Simulation summary

1. Sr5Al9 (R-3m), cell and coordinates from the r²SCAN meta-GGA: r²SCAN + spin-orbit coupling + Boltzmann transport with a constant mean free path (remark: the same calculation in r2SCAN missed its lab check; so anisotropic that a polycrystal's value can lie far from the mean) apparent charge-carrier density from the modulus of the mean Hall constant at 295 K 1.21 ×10²² cm⁻³, Hall mobility per nm of mean free path at 295 K 2.01 cm2/V·s
2. amorphous In-Ga oxide (In:Ga = 1:5), O atom (bonded to 3 Ga; 3.64 Å from the defect) at interstitial H (charge +1; as a hydroxyl; nearest metals Ga at 2.4 Å, Ga at 2.5 Å, In at 2.7 Å, Ga at 2.8 Å and Ga at 3.0 Å): HSE06 on r²SCAN geometries (remark: such values missed their lab check; a learned potential made the glass) ¹⁷O quadrupole coupling C_Q (eQV_zz/h) 4.02 MHz